| Formula | Symmetry | System | Functional | Remark | Result | lab value |
|---|---|---|---|---|---|---|
| Ta5WC6 | C2/m | neutral Ta vacancy (site 2 of 3), 36-atom cell, from the pure elements | DFT (PBEsol) | doubtful | ΔEf 3.64 eV | - |
| InTi2N MAX phase | - | - | HISS | - | electronic DOS in a window of about ±0.4 eV centered on the Fermi energy 0.320 states/eV per atom | - |
| ScIn4N5 | I4/m | (100) surface, 14.6 Å film | SCAN+rVV10 | - | theoretical Eg 0.19 eV | - |
| SnPb3Te4 | Cmmm | neutral missing lead atom (V_Pb) (site 2 of 2), 32-atom cell, μi = μi(pure element) | BLYP | doubtful: it includes the strain energy of another functional's geometry | ΔEf 1.49 eV | - |
| Sr2Pb | Pnma | - | hybrid DFT (HSE06) | doubtful: it includes the strain energy of another functional's geometry | ΔEf -0.64 eV atom⁻¹ | - |
| H3CdSI3 | P1 | sheet, 4-layer-thick film | r2SCAN+D3(BJ) | doubtful | CBM depth below vacuum 3.07 eV | - |
| Rh2ThB2C | I4/mmm | (100) facet, 3.8 Å thick layer | MS-B86bl | doubtful: it includes the strain energy of another functional's geometry | surface energy per unit area 2.11 J m-2 | - |
| TiAg2Al | P4/mmm | (110) surface, 4.2 Å film | r2SCAN+rVV10 | - | electronic DOS in a window of about ±0.2 eV centered on the Fermi energy 0.712 states/eV per atom; maximum site-projected spin moment 1.348 μB | - |
| Sr3Al3Ge2NbO14 | P321 | - | DFT (PBEsol) | - | median photon energy hν for optical transitions 9.533 eV | - |
| In3Sn | Pm-3m | (111) surface, 8.1 Å film | hybrid DFT (HSE06) | - | theoretical Eg 0.00 eV | bulk In3Sn (I4/mmm): band gap 0 eV (a metal, no gap) |
| C40 CrSi2 | P6222 | Ta substituting for Cr, 1 in 9 | DFT (PBEsol) | doubtful | substitutional energy 0.49 eV | - |
| Al12CoFe | Amm2 | neutral missing aluminum atom (V_Al) (next to 10 Al and 1 Co), cell size N_atoms = 28 | DFT (PBEsol) | - | electronic DOS in a window of about ±0.4 eV centered on the Fermi energy 0.347 states/eV per atom | - |
| cubic GaSb | - | calcium at the gallium position (Ca_Ga), 1 out of 16 | r2SCAN+D3(BJ) | - | theoretical maximum gap around the Fermi energy 0.380 eV; theoretical ε(lowest unoccupied) − ε(highest occupied) 0.000 eV | undoped GaSb (F-43m): band gap 0.73 eV (298 K) |
| Sn6CuAu2Ni3 | P-3m1 | neutral missing nickel atom (V_Ni) (next to 2 Au and 6 Sn), 36-atom cell, μi = μi(pure element) | r2SCAN+rVV10 | - | ΔEf 0.59 eV | - |
| HfCu2Se2Te | C2/m | - | DFT (r2SCAN) | - | ΔEf -0.76 eV atom⁻¹ | - |
| Sn5NiY3 | P31m | - | DFT (PBEsol) | - | electronic DOS in a window of about ±0.4 eV centered on the Fermi energy 0.603 states/eV per atom | - |
| GaInO3 II | - | nickel at the gallium position (Ni_Ga), 1 out of 8 | r2SCAN+rVV10 | - | total spin magnetic moment of the cell 1 μB; maximum site-projected spin moment 0.794 μB | - |
| NiAs-type BaO | - | (10-10) facet, 13.0 Å thick layer | mBEEF | - | CBM depth below vacuum 0.85 eV | BaO (Fm-3m): electron affinity 1.3 eV |
| SnInNi6 | P-6m2 | palladium at the nickel position (Pd_Ni) (site 2 of 2), 1 out of 18 | DFT (PBEsol) | - | electronic DOS in a window of about ±0.4 eV centered on the Fermi energy 1.085 states/eV per atom | - |
| SnZr2 | I4/mmm | neutral missing tin atom (V_Sn), cell size N_atoms = 27 | DFT (r2SCAN) | doubtful: the average over energy may be far from the value at the Fermi level itself, and can even change the other way | electronic DOS in a window of about ±0.4 eV centered on the Fermi energy 0.686 states/eV per atom | - |
| Co2Fe | I4/mcm | (101) surface, 6.8 Å film | DFT (PBEsol) | - | electronic DOS in a window of about ±0.2 eV centered on the Fermi energy 1.191 states/eV per atom; degree of spin polarisation around EF -57.61 %; maximum site-projected spin moment 2.806 μB | - |
| Ga2Ge2O7 | C2/c | - | TPSS | - | theoretical Eg 2.99 eV | - |
| Bi2BaO4 | R-3m | sheet, 1 layer thick | DFT (PBEsol) | doubtful: it includes the strain energy of another functional's geometry | ΔEf -1.61 eV atom⁻¹ | - |
| V3GaC | Cmcm | - | mBEEF | - | electronic DOS in a window of about ±0.4 eV centered on the Fermi energy 0.648 states/eV per atom | - |
| CoFe3Mo | P1 | - | DFT (r2SCAN) | doubtful: the cell and its end members may not have kept one structure | E_mix (ref. MoFe4 and MoCo4, both I4/m) -41.47 meV/atom | - |
| SnTe2 | P-3m1 | - | optB86b-vdW | - | ΔEf -0.15 eV atom⁻¹ | - |
| Sc6C2PSe3 | P-1 | neutral scandium self-interstitial (Sc_i), 36-atom cell, μi = μi(pure element) | hybrid DFT (HSE06) | doubtful: it includes the strain energy of another functional's geometry | ΔEf 4.66 eV | - |
| IrRuO4 | Cmmm | neutral ruthenium on the iridium site (Ru_Ir), 24-atom cell, μi = μi(pure element) | optB88-vdW | doubtful: it includes the strain energy of another functional's geometry | ΔEf -0.77 eV | - |
| ordered Zr1.5Ti1.5Au | Pmm2 | - | r2SCAN+D3(BJ)+SOC | - | electronic DOS in a window of about ±0.4 eV centered on the Fermi energy 0.987 states/eV per atom | - |
| Al2Ag2Ba | I4/mmm | (100) facet, 6.7 Å thick layer | DFT (PBEsol) | - | surface energy per unit area 0.82 J m-2 | - |
| Rh5Si3 | Pbam | - | optB88-vdW | - | theoretical Eg 0.00 eV | - |
| GaTi2C MAX phase | - | (11-20) facet, 7.6 Å thick layer | AM05 | - | electronic DOS in a window of about ±0.2 eV centered on the Fermi energy 0.772 states/eV per atom | - |